Computed values

Calculations on a neutral Au-on-La antisite (7-fold site) in La4Au2Ag3 [P-3m1] (36-atom cell, from the pure elements) with r2SCAN (remark: doubtful: it includes the strain energy of another functional's geometry) yield a formation energy E_f of 0.19 eV. Calculations on a neutral Ir vacancy defect (site 3 of 4) in CuIr₉V₂ [P4/mmm, tetragonal] (48-atom cell, from the pure elements) with r2SCAN yield a formation energy E_f of 2.68 eV. Calculations on a neutral Cd vacancy defect (site 3 of 4) in ZnCd₄SeTe₄ [Cm, monoclinic] (30-atom cell, from the pure elements) with MACE-MPA-0 (machine-learned potential) yield a formation energy E_f of 1.47 eV. With MACE-MPA-0 (machine-learned potential), we obtain for a neutral Sc vacancy defect in ZnSc₃O [Pm3̄m, cubic] (40-atom cell, from the pure elements) a formation energy E_f of 0.99 eV. With SevenNet-l3i5 (machine-learned potential), we obtain for a neutral P vacancy in Pt4InP [P4/mmm] (24-atom cell, from the pure elements) a formation energy E_f of 2.37 eV. With BLYP, we obtain for the neutral O interstitial in SnRu₂Zr [P4/mmm, tetragonal] (32-atom cell, from the pure elements) (remark: doubtful: it includes the strain energy of another functional's geometry) a formation energy E_f of -0.16 eV. Calculations on a neutral Fe vacancy defect in FeMo₄Ta₅ [P4/mmm, tetragonal] (40-atom cell, from the pure elements) with SOGGA (remark: doubtful: it includes the strain energy of another functional's geometry) yield a formation energy E_f of 2.62 eV. Calculations on a neutral Cu vacancy in Ca2Cu3Ge [P63/mmc] (36-atom cell, from the pure elements) with r2SCAN yield a formation energy E_f of 0.79 eV. Calculations on a neutral Nb vacancy defect in NbZrHf₂N₄ [P4/mmm, tetragonal] (32-atom cell, from the pure elements) with PET-OMat-S (machine-learned potential) yield a formation energy E_f of 0.47 eV. With HSE06, we obtain for a neutral Ga-on-Sb antisite (site 3 of 5) in Ga5Al3Sb8 [Amm2] (32-atom cell, from the pure elements) (remark: doubtful: it includes the strain energy of another functional's geometry) a formation energy E_f of 2.27 eV. Calculations on a neutral Cl self-interstitial in NaK₂SbCl₆ [R3, rhombohedral] (30-atom cell, from the pure elements) with LDA (remark: doubtful: it includes the strain energy of another functional's geometry) yield a formation energy E_f of 0.14 eV. With r2SCAN, we obtain for neutral Nb on the Sc site in NbSc₂Ba₃O₉ [P3̄m1, trigonal] (30-atom cell, from the pure elements) a formation energy E_f of -3.28 eV. Calculations on a neutral Nb vacancy defect in NbHfSeTe₃ [Pm, monoclinic] (24-atom cell, from the pure elements) with vdW-DF-C09 (remark: doubtful: it includes the strain energy of another functional's geometry) yield a formation energy E_f of 2.57 eV. Calculations on a neutral Ta vacancy defect (next to 5 Si, 4 Ta and 6 Ti) in Ta₅Ti₅Si₆ [Amm2, orthorhombic] (32-atom cell, from the pure elements) with HSE06 (remark: doubtful: it includes the strain energy of another functional's geometry) yield a formation energy E_f of 3.26 eV. With LDA, we obtain for a neutral Au vacancy defect (11-fold site) in Cu₂AgAu₄ [Pbam, orthorhombic] (28-atom cell, from the pure elements) (remark: doubtful: it includes the strain energy of another functional's geometry) a formation energy E_f of 1.88 eV. Calculations on a neutral Mo self-interstitial in Mo₃WS₆Te₂ [P6̄m2, hexagonal] (36-atom cell, from the pure elements) with LDA (remark: doubtful: it includes the strain energy of another functional's geometry) yield a formation energy E_f of 2.31 eV. Calculations on neutral Ga on the As site (next to 2 Al and 2 Ga) in Al₅GaP₄As₂ [Cm, monoclinic] (36-atom cell, from the pure elements) with PET-OMat-S (machine-learned potential) yield a formation energy E_f of 2.62 eV. Calculations on a neutral N vacancy defect (next to 1 Ga, 4 Sc and 1 Y) in GaSc₅Y₂N₈ [C222, orthorhombic] (32-atom cell, from the pure elements) with r2SCAN yield a formation energy E_f of 3.05 eV. With r2SCAN, we obtain for a neutral H vacancy (4-fold site) in CsNa2H3 [Immm] (30-atom cell, from the pure elements) a formation energy E_f of 1.08 eV. With SCAN+rVV10, we obtain for a neutral Cu interstitial in CaMgF4 [C2/c] (24-atom cell, from the pure elements) (remark: doubtful: it includes the strain energy of another functional's geometry) a formation energy E_f of 5.01 eV. Calculations on neutral Sn on the Si site (site 2 of 3) in Sn₂Si₃ [I4̄m2, tetragonal] (30-atom cell, Si-rich) with HSE06 (remark: doubtful: it includes the strain energy of another functional's geometry) yield a formation energy E_f of -0.40 eV. Calculations on a neutral Te vacancy defect (site 2 of 2) in PtLa₈As₃Te₄ [R3̄m, rhombohedral] (32-atom cell, from the pure elements) with PBEsol yield a formation energy E_f of 3.94 eV. With r2SCAN+rVV10, we obtain for a neutral Al vacancy defect in AlGa₃InN₅ [Imm2, orthorhombic] (50-atom cell, from the pure elements) a formation energy E_f of 9.46 eV. Calculations on a neutral H vacancy defect (2-fold site) in KH₃Cu₂Se₂O₁₀ [C2/m, monoclinic] (36-atom cell, from the pure elements) with PBEsol yield a formation energy E_f of 2.18 eV.